Relaxed structures from a DFT study of CH4 adsorbed on Si(100)-(2×1), with one Br on each dimer atom

They can include metastable forms and reference structures, such as a clean host or a free molecule. Learned potentials proposed many of the starting structures, and made any amorphous part.

A slab (Br8CH20Si56), relaxed in r2SCAN+rVV10 with the first 32 atoms held:
85
Lattice="10.8715 0 0 0 10.8715 0 0 0 28" pbc="T T F"
H 0.806 0.806 5.004
H 6.24 0.804 5
H 1.912 1.912 5.004
H 7.349 1.914 5
H 3.524 3.524 5.004
H 8.958 3.522 5
H 4.63 4.63 5.004
H 10.067 4.632 5
H 0.804 6.24 5
H 6.242 6.242 5.004
H 1.914 7.349 5
H 7.348 7.348 5.004
H 3.522 8.958 5
H 8.959 8.959 5.004
H 4.632 10.067 5
H 10.066 10.066 5.004
Si 0 0 5.927
Si 5.436 0 5.927
Si 2.718 2.718 5.927
Si 8.154 2.718 5.927
Si 0 5.436 5.927
Si 5.436 5.436 5.927
Si 2.718 8.154 5.927
Si 8.154 8.154 5.927
Si 4.077 1.359 7.286
Si 9.513 1.359 7.286
Si 1.359 4.077 7.286
Si 6.795 4.077 7.286
Si 4.077 6.795 7.286
Si 9.513 6.795 7.286
Si 1.359 9.513 7.286
Si 6.795 9.513 7.286
Si 8.132 0.022 8.643
Si 5.458 2.696 8.643
Si 10.85 2.74 8.643
Si 8.176 5.414 8.643
Si 2.696 5.458 8.643
Si 0.022 8.132 8.643
Si 5.414 8.176 8.643
Si 2.74 10.85 8.643
Si 1.359 1.359 9.922
Si 4.077 4.077 9.922
Si 6.795 6.795 9.922
Si 9.512 9.513 9.921
Si 6.795 1.359 10.078
Si 9.513 4.077 10.078
Si 1.359 6.795 10.078
Si 4.077 9.513 10.078
Si -0.001 0 11.243
Si 2.718 2.718 11.243
Si 5.436 5.436 11.243
Si 8.153 8.154 11.243
Si 5.436 0 11.475
Si 8.154 2.718 11.475
Si 0 5.436 11.475
Si 2.718 8.154 11.475
Si 9.578 1.294 12.725
Si 4.011 1.425 12.724
Si 1.425 4.012 12.724
Si 6.729 4.143 12.725
Si 4.143 6.729 12.725
Si 9.447 6.861 12.724
Si 6.86 9.447 12.724
Si 1.293 9.579 12.724
Si 2.213 0.506 13.933
Si 0.505 2.213 13.933
Si 4.931 3.222 13.933
Si 3.223 4.931 13.933
Si 7.649 5.941 13.934
Si 5.941 7.649 13.933
Si 10.367 8.659 13.933
Si 8.659 10.367 13.933
Br 8.142 0.008 16.032
Br 5.446 2.704 16.031
Br 10.86 2.728 16.031
Br 2.708 5.442 16.033
Br 8.165 5.426 16.032
Br 0.015 8.144 16.03
Br 5.419 8.163 16.03
Br 2.725 10.854 16.03
H 2.741 8.057 17.787
C 2.72 8.464 18.796
H 1.821 9.064 18.925
H 3.598 9.089 18.952
H 2.723 7.65 19.519

A slab (Br8CH20Si56), relaxed in r2SCAN+rVV10 with the first 32 atoms held:
85
Lattice="10.8715 0 0 0 10.8715 0 0 0 28" pbc="T T F"
H 0.806 0.806 5.004
H 6.24 0.804 5
H 1.912 1.912 5.004
H 7.349 1.914 5
H 3.524 3.524 5.004
H 8.958 3.522 5
H 4.63 4.63 5.004
H 10.067 4.632 5
H 0.804 6.24 5
H 6.242 6.242 5.004
H 1.914 7.349 5
H 7.348 7.348 5.004
H 3.522 8.958 5
H 8.959 8.959 5.004
H 4.632 10.067 5
H 10.066 10.066 5.004
Si 0 0 5.927
Si 5.436 0 5.927
Si 2.718 2.718 5.927
Si 8.154 2.718 5.927
Si 0 5.436 5.927
Si 5.436 5.436 5.927
Si 2.718 8.154 5.927
Si 8.154 8.154 5.927
Si 4.077 1.359 7.286
Si 9.513 1.359 7.286
Si 1.359 4.077 7.286
Si 6.795 4.077 7.286
Si 4.077 6.795 7.286
Si 9.513 6.795 7.286
Si 1.359 9.513 7.286
Si 6.795 9.513 7.286
Si 8.132 0.022 8.643
Si 5.458 2.696 8.643
Si 10.85 2.74 8.643
Si 8.176 5.414 8.643
Si 2.696 5.458 8.643
Si 0.022 8.132 8.643
Si 5.414 8.176 8.643
Si 2.74 10.85 8.643
Si 1.359 1.359 9.922
Si 4.077 4.077 9.921
Si 6.795 6.795 9.922
Si 9.513 9.513 9.921
Si 6.795 1.359 10.078
Si 9.512 4.077 10.078
Si 1.359 6.795 10.078
Si 4.077 9.513 10.078
Si 0 0 11.243
Si 2.718 2.718 11.243
Si 5.436 5.436 11.243
Si 8.154 8.154 11.243
Si 5.436 0 11.474
Si 8.154 2.718 11.475
Si 0 5.436 11.475
Si 2.718 8.154 11.475
Si 9.579 1.293 12.724
Si 4.011 1.425 12.724
Si 1.424 4.011 12.724
Si 6.729 4.143 12.724
Si 4.142 6.729 12.724
Si 9.447 6.86 12.724
Si 6.86 9.447 12.724
Si 1.294 9.578 12.724
Si 2.213 0.505 13.933
Si 0.505 2.213 13.934
Si 4.93 3.223 13.933
Si 3.222 4.931 13.933
Si 7.649 5.941 13.933
Si 5.941 7.649 13.933
Si 10.367 8.658 13.933
Si 8.658 10.366 13.933
Br 8.144 0.013 16.03
Br 5.444 2.708 16.032
Br 10.855 2.725 16.031
Br 2.705 5.446 16.031
Br 8.162 5.422 16.03
Br 0.01 8.142 16.031
Br 5.425 8.165 16.031
Br 2.729 10.861 16.031
H 8.085 2.737 17.729
C 8.356 2.763 18.782
H 8.882 1.847 19.043
H 9.005 3.618 18.967
H 7.457 2.855 19.388

A slab (Br8CH20Si56), relaxed in r2SCAN+rVV10 with the first 32 atoms held:
85
Lattice="10.8715 0 0 0 10.8715 0 0 0 28" pbc="T T F"
H 0.806 0.806 5.004
H 6.24 0.804 5
H 1.912 1.912 5.004
H 7.349 1.914 5
H 3.524 3.524 5.004
H 8.958 3.522 5
H 4.63 4.63 5.004
H 10.067 4.632 5
H 0.804 6.24 5
H 6.242 6.242 5.004
H 1.914 7.349 5
H 7.348 7.348 5.004
H 3.522 8.958 5
H 8.959 8.959 5.004
H 4.632 10.067 5
H 10.066 10.066 5.004
Si 0 0 5.927
Si 5.436 0 5.927
Si 2.718 2.718 5.927
Si 8.154 2.718 5.927
Si 0 5.436 5.927
Si 5.436 5.436 5.927
Si 2.718 8.154 5.927
Si 8.154 8.154 5.927
Si 4.077 1.359 7.286
Si 9.513 1.359 7.286
Si 1.359 4.077 7.286
Si 6.795 4.077 7.286
Si 4.077 6.795 7.286
Si 9.513 6.795 7.286
Si 1.359 9.513 7.286
Si 6.795 9.513 7.286
Si 8.132 0.022 8.643
Si 5.458 2.696 8.643
Si 10.85 2.74 8.643
Si 8.176 5.414 8.643
Si 2.696 5.458 8.643
Si 0.022 8.132 8.643
Si 5.414 8.176 8.643
Si 2.74 10.85 8.643
Si 1.359 1.359 9.922
Si 4.077 4.077 9.922
Si 6.795 6.795 9.921
Si 9.513 9.512 9.922
Si 6.795 1.359 10.078
Si 9.513 4.077 10.078
Si 1.359 6.795 10.078
Si 4.077 9.513 10.078
Si 0 0 11.243
Si 2.718 2.718 11.243
Si 5.436 5.436 11.243
Si 8.154 8.154 11.244
Si 5.436 0 11.475
Si 8.154 2.718 11.475
Si 0 5.436 11.475
Si 2.718 8.154 11.475
Si 9.578 1.294 12.725
Si 4.012 1.425 12.724
Si 1.425 4.011 12.724
Si 6.729 4.143 12.724
Si 4.143 6.729 12.724
Si 9.447 6.86 12.725
Si 6.861 9.447 12.725
Si 1.293 9.578 12.724
Si 2.213 0.504 13.932
Si 0.505 2.213 13.933
Si 4.931 3.223 13.933
Si 3.223 4.932 13.933
Si 7.649 5.94 13.934
Si 5.941 7.649 13.934
Si 10.367 8.659 13.934
Si 8.658 10.367 13.934
Br 8.142 0.013 16.032
Br 5.443 2.708 16.032
Br 10.866 2.727 16.033
Br 2.707 5.443 16.031
Br 8.165 5.421 16.031
Br 0.012 8.142 16.031
Br 5.424 8.163 16.032
Br 2.729 10.858 16.03
H 2.698 2.587 17.98
C 2.791 3.028 18.97
H 3.639 3.711 18.981
H 1.881 3.576 19.208
H 2.945 2.244 19.708
